C6Sn4Zr9 (#166), (0001)-oriented surface
functional: r2SCAN meta-GGA
remark: on (0001), next to Sn
r2SCAN H2O(g) dissociative chemisorption barrier: 0.40 eV
r²SCAN barrier height ΔE‡ for dissociating adsorbed H2O: 0.58 eV
E_TS for H2O dissociation in r2SCAN: 0.4 eV
r2SCAN dissociative adsorption energy of H2O (adjacent fragments): -0.30 eV

Mg2N2Sr (#164), (01-11)-oriented surface
functional: the study of a molecule's splitting in DFT (r2SCAN, on a path from the gas that only a learned potential relaxed)
remark: on (01−11)
r2SCAN H2O(g) dissociative chemisorption barrier: 0.00 eV

Mo7Nb (#123), (100)-oriented surface
functional: r2SCAN meta-GGA
remark: on the NbMo3 side of (100), with the saddle 0.39 eV below the gas
r2SCAN H2O(g) dissociative chemisorption barrier: 0.00 eV

Zr3Hg2C2 (R-3m), (0001) surface
functional: r2SCAN meta-GGA
remark: on (0001), nearest to Hg
r2SCAN H2O(g) dissociative chemisorption barrier: 0.98 eV
r²SCAN barrier height ΔE‡ for dissociating adsorbed H2O: 1.28 eV
E_TS for H2O dissociation in r2SCAN: 0.98 eV

Au2B4NbTi2 (#11), (001)-oriented surface
functional: r2SCAN meta-GGA
remark: on (001), next to Au
r2SCAN H2O(g) dissociative chemisorption barrier: 1.24 eV
r²SCAN barrier height ΔE‡ for dissociating adsorbed H2O: 1.53 eV
E_TS for H2O dissociation in r2SCAN: 1.24 eV
r2SCAN dissociative adsorption energy of H2O (adjacent fragments): 0.63 eV

AlHf2Re3 (#194), (0001)-oriented surface
functional: r2SCAN meta-GGA
remark: on (0001), with the saddle 0.90 eV below the gas
r2SCAN H2O(g) dissociative chemisorption barrier: 0.00 eV

MAX-phase CGaTa2, (0001)-oriented surface
functional: r2SCAN meta-GGA
remark: on the Ta side of (0001), with the saddle 0.42 eV below the gas
r2SCAN H2O(g) dissociative chemisorption barrier: 0.00 eV

B3GaHf3In (#150), (0001)-oriented surface
functional: r2SCAN meta-GGA
remark: on (0001), O next to In, H to Ga
r2SCAN H2O(g) dissociative chemisorption barrier: 0.66 eV
r²SCAN barrier height ΔE‡ for dissociating adsorbed H2O: 0.92 eV
E_TS for H2O dissociation in r2SCAN: 0.66 eV
r2SCAN dissociative adsorption energy of H2O (adjacent fragments): -0.19 eV

AuBTi2 (#63), (010)-oriented surface
functional: r2SCAN meta-GGA
remark: on (010), next to Au
r2SCAN H2O(g) dissociative chemisorption barrier: 0.94 eV
r²SCAN barrier height ΔE‡ for dissociating adsorbed H2O: 1.22 eV
E_TS for H2O dissociation in r2SCAN: 0.94 eV
r2SCAN dissociative adsorption energy of H2O (adjacent fragments): 0.39 eV

Au4Be3Ir2 (#139), (001)-oriented surface
functional: r2SCAN meta-GGA
remark: on (001), next to Au
r2SCAN H2O(g) dissociative chemisorption barrier: 1.45 eV
r²SCAN barrier height ΔE‡ for dissociating adsorbed H2O: 1.68 eV
E_TS for H2O dissociation in r2SCAN: 1.45 eV
r2SCAN dissociative adsorption energy of H2O (adjacent fragments): 0.87 eV

Co2N3V (#44), (010)-oriented surface
functional: r2SCAN meta-GGA
remark: on (010), with the saddle 0.78 eV below the gas
r2SCAN H2O(g) dissociative chemisorption barrier: 0.00 eV

Nb2AuC (P63/mmc), (0001) surface
functional: r2SCAN meta-GGA
remark: on the Nb side of (0001), with the saddle 0.42 eV below the gas
r2SCAN H2O(g) dissociative chemisorption barrier: 0.00 eV

N4TaTi3 (#221), (100)-oriented surface
functional: r2SCAN meta-GGA
remark: on the TiTaN2 side of (100), with the saddle 0.38 eV below the gas
r2SCAN H2O(g) dissociative chemisorption barrier: 0.00 eV

AlRh2Zn (#225), (110)-oriented surface
functional: r2SCAN meta-GGA
remark: on (110), O next to Al, H to Rh
r2SCAN H2O(g) dissociative chemisorption barrier: 0.06 eV
r²SCAN barrier height ΔE‡ for dissociating adsorbed H2O: 0.47 eV
E_TS for H2O dissociation in r2SCAN: 0.06 eV

D0c AlPt3, (101)-oriented surface
functional: r2SCAN meta-GGA
remark: on (101), with the saddle 0.20 eV below the gas
r2SCAN H2O(g) dissociative chemisorption barrier: 0.00 eV

Hf11N12 (R-3m), (0001) surface
functional: r2SCAN meta-GGA
remark: on (0001), with the saddle 0.15 eV below the gas
r2SCAN H2O(g) dissociative chemisorption barrier: 0.00 eV